Relaxed structures from a DFT study of C on P's site at the Ga core of the 30° Shockley partial in GaP (F-43m)

They can include metastable forms and reference structures, such as a clean host or a free molecule. Learned potentials proposed many of the starting structures, and made any amorphous part.

The defect in the dipole's cell (CGa288P287, charge +1), relaxed in r2SCAN:
576
Lattice="20.6184 -18.908 0.9328 19.5518 18.908 -0.8187 0 0 15.4207" pbc="T T T"
P 12.014 9.043 -0.341
Ga 27.628 9.819 -0.28
P 16.535 5.897 -0.173
Ga 25.445 6.675 -0.191
P 18.74 9.035 -0.159
P 25.414 9.03 -0.199
Ga 14.256 9.83 -0.231
Ga 20.968 9.815 -0.151
P 14.278 12.202 -0.216
P 21.076 2.743 -0.056
Ga 16.602 3.54 -0.105
Ga 23.29 3.531 -0.075
P 23.228 5.888 -0.139
Ga 18.767 6.675 -0.14
P 20.967 12.176 -0.123
Ga 16.523 12.975 -0.138
Ga 23.189 12.957 -0.148
P 16.58 15.338 -0.065
P 23.208 15.317 -0.08
Ga 18.824 16.136 -0.034
P 12.474 -0.442 0.143
Ga 14.63 0.396 0.057
Ga 21.191 0.386 0.055
Ga 12.495 -2.809 0.278
Ga 25.823 -2.75 0.251
P 28.166 -6.676 0.397
Ga 10.317 -6.06 0.448
P 30.43 -3.459 0.415
Ga 30.404 -5.851 0.491
P 10.347 -3.745 0.455
P 8.073 -6.746 0.567
Ga 5.862 -2.795 0.683
Ga 32.695 -2.7 0.815
P 5.901 -0.416 0.816
Ga 3.752 0.422 0.917
P 39.61 -0.401 1.035
Ga 37.402 0.406 1.083
P 4.053 2.77 1.148
P 32.848 -0.351 1.184
Ga 6.324 3.539 1.216
P 6.381 5.901 1.318
Ga 33.149 3.604 1.433
P 30.935 2.892 1.536
P 33.195 5.955 1.465
Ga 8.636 6.656 1.501
P 9.211 -0.603 1.615
P 10.986 2.695 1.627
Ga 28.774 6.703 1.592
P 28.752 9.055 1.622
Ga 10.892 9.852 1.562
Ga 13.215 3.528 1.736
P 13.162 5.891 1.661
P 26.567 5.904 1.728
Ga 15.401 6.678 1.738
P 15.384 9.043 1.71
Ga 24.303 9.811 1.737
P 17.73 2.749 1.848
P 24.432 2.752 1.846
Ga 26.648 3.548 1.77
P 19.888 5.89 1.797
Ga 22.113 6.671 1.789
P 22.081 9.03 1.774
Ga 17.621 9.821 1.765
P 17.634 12.185 1.792
P 24.295 12.168 1.763
Ga 19.866 12.969 1.813
P 28.883 -0.391 1.921
Ga 19.954 3.531 1.861
P 19.912 15.332 1.887
Ga 22.141 16.129 1.875
P 15.658 -0.398 2.038
P 22.322 -0.403 1.993
Ga 11.304 0.372 1.996
Ga 17.871 0.394 1.999
Ga 24.524 0.396 1.972
P 17.977 -16.136 2.089
Ga 20.211 -15.344 2.071
P 20.236 -3.543 2.113
Ga 15.782 -2.757 2.135
Ga 22.458 -2.76 2.12
P 20.287 -12.984 2.156
Ga 15.856 -12.178 2.215
Ga 22.521 -12.2 2.171
P 15.867 -9.823 2.241
P 22.546 -9.837 2.202
Ga 24.782 -9.058 2.248
Ga 18.087 -9.042 2.201
P 18.068 -6.684 2.188
P 24.776 -6.694 2.225
Ga 20.291 -5.902 2.175
P 13.576 -3.56 2.222
P 26.972 -3.541 2.213
Ga 30.935 0.652 2.218
Ga 13.614 -5.92 2.261
Ga 27.01 -5.905 2.297
Ga 9.189 -2.892 2.306
Ga 29.197 -2.713 2.258
P 29.277 -9.869 2.395
Ga 11.419 -9.072 2.368
P 11.405 -6.723 2.397
P 31.532 -6.673 2.448
Ga 6.96 -5.967 2.509
Ga 33.783 -5.915 2.641
P 6.973 -3.614 2.559
Ga 7.206 0.387 2.627
P 33.839 -3.55 2.717
Ga 36.103 -2.776 2.809
P 2.721 -0.409 2.847
Ga 0.523 0.405 2.893
P 36.327 -0.416 3.001
Ga 34.141 0.378 3.077
P 7.493 2.706 3.133
P 34.243 2.761 3.311
Ga 32.101 6.727 3.413
Ga 9.776 3.44 3.479
Ga 29.892 3.693 3.511
P 9.772 5.831 3.461
P 29.866 6.014 3.533
P 12.014 9.039 3.514
Ga 12.011 6.658 3.564
Ga 14.257 9.821 3.628
Ga 27.641 9.821 3.57
P 14.279 12.19 3.646
P 14.355 2.742 3.707
P 27.737 2.759 3.707
P 16.53 5.892 3.684
P 23.237 5.891 3.716
Ga 18.764 6.673 3.717
Ga 25.454 6.681 3.661
P 18.74 9.035 3.697
P 25.422 9.038 3.654
Ga 20.971 9.818 3.705
P 20.977 12.182 3.732
Ga 16.521 12.967 3.723
Ga 23.204 12.968 3.707
P 21.092 2.747 3.796
Ga 16.593 3.531 3.755
Ga 23.308 3.533 3.77
P 16.576 15.33 3.803
P 23.251 15.334 3.774
Ga 18.815 16.129 3.829
P 19.013 -0.399 3.924
P 25.616 -0.406 3.929
Ga 14.48 0.392 3.936
Ga 21.219 0.391 3.913
Ga 27.807 0.383 3.864
P 21.318 -16.137 3.992
Ga 16.898 -15.34 4.048
Ga 23.561 -15.343 4.012
Ga 19.119 -2.756 4.033
P 12.235 -0.418 4.04
P 16.96 -12.978 4.124
P 23.635 -12.982 4.101
Ga 19.182 -12.192 4.093
P 19.198 -9.83 4.125
Ga 21.426 -9.049 4.126
P 21.412 -6.688 4.111
Ga 16.956 -5.903 4.117
Ga 23.642 -5.91 4.138
P 23.589 -3.55 4.07
P 16.906 -3.545 4.06
Ga 12.442 -2.772 4.137
Ga 25.815 -2.758 4.106
Ga 25.879 -12.205 4.168
P 25.913 -9.837 4.189
Ga 14.761 -9.046 4.18
P 14.741 -6.693 4.174
P 28.17 -6.673 4.248
P 30.439 -3.449 4.246
P 12.549 -9.84 4.263
Ga 28.157 -9.053 4.296
Ga 10.262 -5.902 4.312
Ga 30.409 -5.842 4.337
P 10.222 -3.51 4.325
P 8.066 -6.73 4.422
Ga 5.933 -2.797 4.535
Ga 32.73 -2.739 4.645
P 6.175 -0.426 4.63
Ga 3.926 0.394 4.744
Ga 31.016 0.64 4.717
P 39.584 -0.41 4.912
P 33.063 -0.412 5.021
Ga 37.396 0.406 4.963
P 4.076 2.758 4.995
Ga 6.338 3.527 5.057
P 6.389 5.894 5.162
Ga 33.19 3.624 5.259
P 33.213 5.967 5.324
Ga 8.64 6.655 5.349
P 30.994 2.883 5.42
Ga 10.891 9.853 5.415
P 10.943 2.671 5.506
P 13.15 5.874 5.521
Ga 28.762 6.732 5.486
P 28.749 9.074 5.494
Ga 13.194 3.505 5.601
Ga 26.619 3.549 5.623
P 26.564 5.906 5.587
Ga 15.393 6.669 5.596
Ga 22.116 6.669 5.643
P 15.38 9.035 5.57
P 22.082 9.027 5.629
Ga 17.619 9.817 5.622
Ga 24.304 9.805 5.593
P 17.634 12.181 5.65
P 24.29 12.16 5.624
P 24.417 2.748 5.713
P 17.74 2.75 5.699
Ga 19.966 3.532 5.713
P 19.892 5.89 5.651
Ga 19.867 12.969 5.668
P 19.917 15.332 5.74
Ga 22.146 16.134 5.719
P 15.678 -0.402 5.836
P 29.088 -0.337 5.769
Ga 17.884 0.395 5.824
Ga 24.53 0.392 5.846
Ga 20.223 -15.338 5.935
P 22.325 -0.403 5.867
P 17.997 -16.137 5.96
P 20.29 -12.978 6.014
Ga 22.521 -12.19 6.028
P 18.069 -6.68 6.049
Ga 20.293 -5.9 6.034
P 13.579 -3.564 6.044
P 20.237 -3.541 5.976
Ga 15.784 -2.76 5.976
Ga 22.46 -2.76 5.98
Ga 11.176 0.362 6.045
Ga 15.874 -12.171 6.067
P 15.872 -9.817 6.101
P 22.55 -9.828 6.057
Ga 18.092 -9.038 6.059
Ga 24.787 -9.049 6.105
P 24.786 -6.683 6.08
Ga 13.619 -5.922 6.102
Ga 27.024 -5.892 6.147
P 26.999 -3.522 6.06
Ga 29.231 -2.682 6.092
P 29.278 -9.87 6.247
Ga 11.423 -9.075 6.19
P 11.41 -6.728 6.188
P 31.53 -6.672 6.301
Ga 6.957 -5.985 6.378
Ga 9.157 -2.89 6.374
Ga 33.783 -5.925 6.502
P 6.951 -3.635 6.453
P 33.836 -3.56 6.579
P 2.749 -0.401 6.648
Ga 36.097 -2.774 6.673
Ga 0.544 0.406 6.719
Ga 7.077 0.405 6.681
P 36.308 -0.41 6.889
Ga 34.134 0.439 6.936
P 7.456 2.735 7.009
P 9.153 -0.598 7.06
P 34.25 2.792 7.165
Ga 9.753 3.461 7.347
P 9.763 5.845 7.319
Ga 32.103 6.741 7.27
Ga 29.901 3.621 7.386
P 29.887 5.963 7.393
Ga 12.008 6.663 7.419
P 12.013 9.043 7.369
Ga 27.633 9.807 7.446
P 16.535 5.898 7.538
Ga 25.449 6.672 7.523
P 25.416 9.027 7.514
Ga 14.257 9.825 7.487
P 14.279 12.196 7.51
P 14.377 2.742 7.559
P 27.731 2.782 7.567
Ga 16.603 3.541 7.605
Ga 23.307 3.531 7.639
P 23.232 5.887 7.575
Ga 18.767 6.675 7.57
P 18.74 9.035 7.553
Ga 20.968 9.815 7.559
P 20.968 12.175 7.589
Ga 16.524 12.972 7.58
Ga 23.19 12.957 7.563
P 23.209 15.317 7.632
Ga 27.904 0.436 7.663
P 21.088 2.745 7.658
P 16.58 15.336 7.662
Ga 18.826 16.135 7.687
P 18.981 -0.395 7.785
P 25.703 -0.396 7.772
Ga 14.628 0.396 7.768
Ga 21.198 0.388 7.775
P 21.325 -16.137 7.853
Ga 16.916 -15.333 7.911
Ga 23.569 -15.345 7.863
P 16.891 -3.539 7.918
P 23.608 -3.54 7.924
Ga 19.109 -2.753 7.89
P 12.472 -0.443 7.853
P 16.965 -12.973 7.982
P 23.638 -12.984 7.95
Ga 19.188 -12.188 7.952
Ga 25.884 -12.214 8.018
P 19.205 -9.827 7.981
P 25.914 -9.843 8.043
Ga 14.753 -9.041 8.037
Ga 21.432 -9.044 7.983
P 14.727 -6.685 8.032
P 21.421 -6.683 7.967
Ga 16.947 -5.898 7.974
Ga 23.652 -5.903 7.992
Ga 12.494 -2.81 7.989
Ga 25.839 -2.753 7.953
P 12.531 -9.816 8.119
P 28.166 -6.677 8.103
P 30.422 -3.462 8.101
Ga 28.156 -9.059 8.15
Ga 10.318 -6.062 8.16
Ga 30.405 -5.856 8.194
P 10.346 -3.746 8.165
P 8.075 -6.755 8.284
Ga 5.862 -2.796 8.394
Ga 32.694 -2.768 8.492
P 5.901 -0.417 8.53
Ga 3.752 0.422 8.633
P 32.963 -0.402 8.816
P 39.618 -0.403 8.769
Ga 37.415 0.409 8.825
P 4.052 2.77 8.861
Ga 6.324 3.539 8.928
P 6.381 5.902 9.03
Ga 33.205 3.623 9.127
Ga 30.987 0.657 9.231
P 33.204 5.966 9.18
Ga 8.636 6.656 9.212
P 9.211 -0.603 9.324
P 10.985 2.695 9.336
Ga 10.891 9.852 9.273
P 30.98 2.93 9.379
Ga 13.214 3.529 9.446
P 13.162 5.891 9.371
P 26.569 5.905 9.448
Ga 28.784 6.683 9.359
P 15.384 9.042 9.427
P 28.758 9.04 9.357
Ga 24.303 9.81 9.449
Ga 26.648 3.554 9.516
P 19.888 5.89 9.507
Ga 15.401 6.678 9.451
Ga 22.112 6.672 9.5
P 22.081 9.03 9.484
Ga 17.621 9.821 9.478
P 17.634 12.184 9.507
P 24.295 12.167 9.473
Ga 19.867 12.969 9.526
P 17.73 2.748 9.556
P 24.44 2.75 9.575
Ga 19.954 3.532 9.568
P 19.913 15.331 9.603
Ga 22.142 16.129 9.588
P 15.655 -0.399 9.748
P 22.352 -0.399 9.705
P 28.994 -0.378 9.693
Ga 11.304 0.372 9.706
Ga 17.867 0.393 9.709
Ga 24.567 0.396 9.684
P 17.983 -16.134 9.835
Ga 20.218 -15.341 9.798
P 20.244 -3.539 9.825
Ga 15.78 -2.758 9.846
Ga 22.469 -2.757 9.832
P 20.29 -12.981 9.872
Ga 15.869 -12.173 9.924
Ga 22.524 -12.197 9.884
P 22.549 -9.833 9.914
Ga 18.092 -9.039 9.911
P 18.072 -6.681 9.898
P 24.784 -6.686 9.936
Ga 20.296 -5.898 9.886
P 13.575 -3.562 9.933
P 26.992 -3.529 9.922
P 15.87 -9.819 9.952
Ga 24.786 -9.053 9.959
Ga 13.614 -5.922 9.973
Ga 27.021 -5.9 10.006
Ga 9.19 -2.892 10.016
Ga 29.234 -2.739 9.975
P 29.276 -9.868 10.106
Ga 11.421 -9.077 10.082
P 11.406 -6.727 10.108
P 31.527 -6.671 10.16
Ga 6.96 -5.966 10.219
P 6.974 -3.614 10.268
Ga 7.209 0.387 10.337
Ga 33.775 -5.908 10.361
P 33.813 -3.531 10.443
Ga 36.08 -2.768 10.524
P 2.722 -0.409 10.566
Ga 0.525 0.405 10.619
P 36.251 -0.398 10.722
Ga 34.078 0.476 10.803
P 7.496 2.707 10.843
P 34.18 2.816 11.079
Ga 32.098 6.72 11.144
Ga 9.778 3.441 11.189
P 9.773 5.832 11.171
P 12.013 9.041 11.225
P 29.896 5.92 11.278
Ga 12.012 6.659 11.274
Ga 14.255 9.828 11.341
Ga 27.638 9.828 11.287
P 14.353 2.742 11.416
P 16.529 5.891 11.394
P 23.234 5.892 11.426
Ga 18.763 6.673 11.426
Ga 25.45 6.683 11.381
P 18.741 9.034 11.408
P 25.42 9.039 11.366
Ga 20.97 9.818 11.415
P 14.273 12.201 11.362
P 20.979 12.181 11.442
Ga 16.517 12.975 11.433
Ga 23.205 12.968 11.417
P 21.084 2.746 11.505
P 27.765 2.793 11.46
Ga 16.591 3.53 11.464
Ga 23.297 3.535 11.484
Ga 29.993 3.569 11.538
P 16.564 15.34 11.513
P 23.254 15.333 11.484
Ga 18.807 16.133 11.539
P 19.011 -0.401 11.628
P 25.676 -0.399 11.642
Ga 14.477 0.391 11.645
Ga 21.217 0.39 11.613
Ga 27.857 0.455 11.615
P 21.323 -16.137 11.715
Ga 23.565 -15.342 11.728
Ga 19.119 -2.758 11.742
P 12.233 -0.418 11.75
Ga 16.868 -15.334 11.784
P 16.952 -12.976 11.841
P 23.636 -12.981 11.814
Ga 19.178 -12.191 11.808
P 19.198 -9.83 11.837
Ga 21.427 -9.046 11.838
P 21.417 -6.684 11.822
Ga 16.955 -5.906 11.828
Ga 23.649 -5.904 11.85
P 16.905 -3.548 11.77
P 23.605 -3.542 11.781
Ga 12.441 -2.772 11.848
Ga 25.837 -2.755 11.821
Ga 25.879 -12.204 11.88
P 25.912 -9.836 11.9
Ga 14.758 -9.053 11.893
P 14.74 -6.699 11.885
P 12.546 -9.848 11.975
Ga 28.155 -9.055 12.008
P 28.165 -6.674 11.962
Ga 10.262 -5.902 12.023
P 10.222 -3.511 12.035
P 30.417 -3.465 11.974
P 8.064 -6.726 12.133
Ga 30.404 -5.86 12.057
Ga 5.935 -2.794 12.243
P 6.181 -0.425 12.34
Ga 32.666 -2.703 12.36
Ga 3.933 0.395 12.455
P 39.548 -0.404 12.622
P 32.857 -0.316 12.681
Ga 37.347 0.412 12.681
P 4.083 2.758 12.706
Ga 6.343 3.528 12.768
P 6.391 5.895 12.873
Ga 32.894 3.559 13.029
P 33.171 5.918 13.047
Ga 8.641 6.657 13.06
Ga 10.893 9.853 13.128
Ga 30.958 0.974 13.157
P 10.944 2.671 13.216
C 30.983 2.918 13.17
P 13.151 5.875 13.231
Ga 28.776 6.724 13.197
P 28.749 9.069 13.198
Ga 13.195 3.505 13.311
P 26.566 5.908 13.298
Ga 15.393 6.669 13.305
P 15.381 9.036 13.277
P 22.08 9.028 13.339
Ga 17.619 9.818 13.33
Ga 24.301 9.807 13.303
P 24.29 12.162 13.333
P 17.734 2.748 13.408
P 24.401 2.748 13.421
Ga 19.957 3.532 13.421
Ga 26.6 3.549 13.367
P 19.889 5.889 13.36
Ga 22.112 6.67 13.353
P 17.635 12.182 13.355
Ga 19.868 12.969 13.375
P 19.917 15.332 13.444
Ga 22.147 16.135 13.426
P 15.676 -0.404 13.544
Ga 17.881 0.393 13.529
Ga 24.517 0.393 13.542
Ga 20.213 -15.338 13.649
P 22.316 -0.407 13.561
P 29.049 -0.312 13.56
P 17.98 -16.135 13.679
P 20.286 -12.978 13.726
Ga 22.519 -12.189 13.739
Ga 20.287 -5.907 13.744
P 20.234 -3.547 13.684
Ga 15.783 -2.762 13.685
Ga 22.457 -2.763 13.688
Ga 15.837 -12.206 13.784
P 15.856 -9.842 13.813
P 22.55 -9.827 13.769
Ga 18.078 -9.052 13.77
Ga 24.788 -9.045 13.817
P 18.063 -6.691 13.758
P 24.79 -6.676 13.793
Ga 13.618 -5.924 13.812
P 13.578 -3.566 13.754
P 27.01 -3.504 13.784
Ga 29.257 -2.688 13.847
Ga 11.177 0.363 13.756
Ga 11.421 -9.077 13.901
P 11.409 -6.729 13.898
Ga 27.03 -5.882 13.866
P 29.279 -9.869 13.959
P 31.527 -6.671 14.017
Ga 6.954 -5.977 14.086
Ga 9.158 -2.889 14.085
Ga 33.771 -5.891 14.209
P 6.951 -3.629 14.162
P 33.804 -3.513 14.289
Ga 36.073 -2.76 14.379
P 2.747 -0.401 14.35
Ga 0.541 0.406 14.416
Ga 7.081 0.406 14.391
P 36.21 -0.392 14.589
Ga 34.009 0.455 14.702
P 7.459 2.735 14.72
P 9.155 -0.597 14.771
P 34.171 2.807 14.863
Ga 30.019 3.541 14.868
P 9.765 5.845 15.029
Ga 32.08 6.74 14.978
Ga 9.755 3.461 15.058
P 29.89 5.912 15.076
Ga 12.009 6.663 15.13
P 27.777 2.796 15.25
P 14.377 2.742 15.27
Ga 27.811 0.453 15.417
P 18.975 -0.398 15.49
P 25.635 -0.397 15.475
P 21.328 -16.138 15.555
Ga 16.855 -15.337 15.607
Ga 23.572 -15.345 15.569
P 16.889 -3.542 15.626
P 23.597 -3.546 15.633
Ga 19.105 -2.756 15.598
P 16.949 -12.98 15.694
P 23.639 -12.984 15.659
Ga 19.174 -12.194 15.661
Ga 25.885 -12.214 15.728
P 19.197 -9.834 15.691
Ga 14.747 -9.046 15.747
Ga 21.425 -9.049 15.693
P 14.726 -6.688 15.741
P 21.415 -6.688 15.677
Ga 16.944 -5.902 15.683
Ga 23.645 -5.907 15.704
P 12.527 -9.816 15.831
P 25.914 -9.843 15.753
Ga 28.156 -9.058 15.861
